DFT results

HSE06 gives a neutral tellurium-site vacancy in La4PoTe3 (No. 221) (32-atom supercell, elemental reference states) (remark: doubtful: it includes the strain energy of another functional's geometry) a formation enthalpy of 4.22 eV.
PBEsol gives a neutral strontium-site vacancy in SrZrPd2 (No. 123) (32-atom supercell, elemental reference states) a formation enthalpy of 1.11 eV.
PET-OMat-S+D3(BJ) (machine-learned potential) predicts that a neutral gallium-site vacancy (next to 1 Ga and 3 Se) in ordered GaTe0.5Se0.5 (No. 187) (32-atom supercell, elemental reference states) has a formation enthalpy of 2.47 eV.
rVV10 predicts that a neutral antimony interstitial in YSb4Te7 (No. 164) (36-atom supercell, elemental reference states) has a formation enthalpy of 1.07 eV.
HSE06 gives the neutral hydrogen interstitial in Mg3Au2Zn2 (No. 65) (28-atom supercell, elemental reference states) (remark: doubtful: it includes the strain energy of another functional's geometry) a formation enthalpy of 0.62 eV.
TM predicts that neutral antisite aluminum on the germanium sublattice in Zr3CuAl3Ge2 (No. 189) (27-atom supercell, elemental reference states) (remark: doubtful: it includes the strain energy of another functional's geometry) has a formation enthalpy of 0.81 eV.
HSE06 predicts that the neutral oxygen interstitial in Ti9VSi6 (No. 149) (32-atom supercell, elemental reference states) (remark: doubtful: it includes the strain energy of another functional's geometry) has a formation enthalpy of -5.34 eV.
r²SCAN+rVV10 predicts that a neutral calcium-site vacancy (20-fold site) in Ca3Cu7Ga2 (No. 12) (36-atom supercell, elemental reference states) has a formation enthalpy of 1.65 eV.
r²SCAN gives neutral antisite hafnium on the scandium sublattice in ScHfGa6 (No. 123) (32-atom supercell, elemental reference states) a formation enthalpy of 0.62 eV.
MACE-MPA-0 (machine-learned potential) predicts that a neutral carbon-site vacancy (site 5 of 7) in Hf3TaNb3C7 (No. 8) (42-atom supercell, elemental reference states) has a formation enthalpy of 0.80 eV.
PBEsol gives a neutral barium-site vacancy in Ba4SrAu2O8 (No. 139) (60-atom supercell, elemental reference states) a formation enthalpy of 4.95 eV.
HSE06 predicts that a neutral tungsten-site vacancy (site 3 of 6) in ZrTaW14 (No. 65) (32-atom supercell, elemental reference states) (remark: doubtful: it includes the strain energy of another functional's geometry) has a formation enthalpy of 3.70 eV.
r²SCAN+rVV10 gives a neutral sulfur-site vacancy in ordered WS0.5Se1.5 (No. 25) (24-atom supercell, elemental reference states) a formation enthalpy of 3.76 eV.
SCAN+rVV10 gives the neutral oxygen interstitial in ordered In0.5Al0.5Se (No. 160) (28-atom supercell, elemental reference states) (remark: doubtful: it includes the strain energy of another functional's geometry) a formation enthalpy of -2.96 eV.
r²SCAN+D3(BJ) predicts that a neutral Se vacancy (6-fold site) in La2Se3 (P21/m) (30-atom cell, Se-rich) (remark: doubtful: a label or description may not fit the structure that was computed) has a formation enthalpy of 3.41 eV.
r²SCAN gives neutral antisite hafnium on the aluminum sublattice in Hf3PdNiAuAl3 (No. 143) (27-atom supercell, elemental reference states) a formation enthalpy of 1.58 eV.